## Zr2Ru12Si7 (P-6), Hf substituting for Zr (18-fold site), 1 in 4
r²SCAN+SOC results
D(E) averaged from about 0.4 eV below to about 0.4 eV above E_F: 0.763 states/eV per atom

## ordered Sn0.25Ge0.75O2 (#10), nitrogen on the oxygen site (site 3 of 4), 1/32 substitution
r2SCAN meta-GGA results
calculated largest energy gap near the Fermi level: 1.865 eV
calculated gap between the highest occupied and lowest unoccupied levels: 1.865 eV

## AgAsLi2S4 (#121)
r2SCAN meta-GGA results
harmonic mean of the directional hole effective masses: 1.285 m₀

## Mo3Al8 (C2/m), Cd substituting for Al (site 2 of 4), 1 in 24
DFT (PBEsol) results
D(E) averaged from about 0.4 eV below to about 0.4 eV above E_F: 0.306 states/eV per atom

## Mo2Se4Te2W, arsenic on the selenium site (site 2 of 4) in a sheet, 1/12 substitution
r2SCAN meta-GGA results
lattice parameter a: 3.398 angstrom
unit-cell parameter b: 17.60 angstrom
thickness d from the bottommost to the topmost atom: 3.571 angstrom
avg. dopant–NN distance (3 neighbors): 2.562 angstrom
ΔA_atom/A_atom: -0.199 %

## GeK2MgS4 (#121)
DFT (PBEsol) results
ε(0): 8.0

## ordered Mg0.2Hg0.8Se (#119), (100) slab, 4.3 Å slab
N12-SX results
calculated band gap E_g: 1.99 eV

## Al2CoNi2Pt (#99), (110) slab, 8.0 Å slab
HSE06 hybrid DFT results
remark: doubtful
work function: 4.83 eV

## AuIrRhZn3Zr3 (#143), iron on the iridium site, 1/6 substitution
r²SCAN+rVV10 results
D(E) averaged from about 0.4 eV below to about 0.4 eV above E_F: 0.598 states/eV per atom

## Al3GaP2Sb2 (#8), (010) slab, 6.2 Å slab
r²SCAN+D3(BJ) results
calculated band gap E_g: 0.53 eV

## infinite-layer CuO2Sr (#123), nitrogen on the oxygen site, 1/16 substitution
HSE06 hybrid DFT results
remark: doubtful: it includes the strain energy of another functional's geometry
substitutional energy: 4.99 eV

## La4BBrCl4 (C2/m)
r2SCAN meta-GGA results
lattice parameter a: 18.29 angstrom
unit-cell parameter b: 4.155 angstrom
c-axis lattice parameter: 8.571 angstrom
density: 4.214 g/cc
mean NN distance: 2.852 angstrom
conventional-cell β: 107.5 °

## orthorhombic CMo2, (110) slab, 3.7 Å slab
HISS results
remark: doubtful: it includes the strain energy of another functional's geometry
surface formation energy: 3.14 J m⁻²

## Mg3Y2Au2 (Cmmm)
DFT (PBEsol) results
mean atomic volume: 23.5 Å^3/atom

## MgP2 (#33)
r2SCAN meta-GGA results
lattice parameter a: 9.845 angstrom
unit-cell parameter b: 5.373 angstrom
c-axis lattice parameter: 5.243 angstrom

## Ni2P3V4, slab model of the (010) surface, t_film ≈ 10 Å, surface ∥ parent {10-10}_hex, W replacing the outermost V
HSE06 hybrid DFT results
calculated band gap E_g: 0.00 eV

## V2CAs2 (R-3m), sheet, 1 layer
rVV10 results
work function: 5.08 eV

## H2LuO2ScSe2 (#6)
B3PW91 results
calculated band gap E_g: 3.03 eV

## Ba2AuO2I (R-3m)
BEEF-vdW results
conduction-band effective mass: 0.70 m₀

## AsGaIn5P5 (#25)
HSE06 hybrid DFT results
calculated largest energy gap near the Fermi level: 1.261 eV
calculated gap between the highest occupied and lowest unoccupied levels: 1.261 eV

## Ta2NbAsP2 (Amm2)
vdW-DF results
D(E) averaged from about 0.2 eV below to about 0.2 eV above E_F: 0.183 states/eV per atom

## AuSn3Sr2Zn4 (#115), neutral zinc monovacancy (site 3 of 3), 30 atoms/cell
r2SCAN meta-GGA results
average outward displacement of the defect's nearest neighbors: -0.145 angstrom
maximum change in position of a host atom: 0.307 angstrom

## 6H-SZn, molybdenum on the zinc site (site 1 of 3), 1/18 substitution
revPBE0 results
remark: doubtful
calculated largest energy gap near the Fermi level: 2.186 eV
observed: undoped SZn (6H, P63mc): band gap = 3.84 eV

## hcp Fe (P63/mmc), Sn substituting for Fe, 1 in 36
DFT (PBEsol) results
remark: doubtful: it relaxed to a cell whose proportions differ from the given one's by over 8%
substitutional energy: 1.48 eV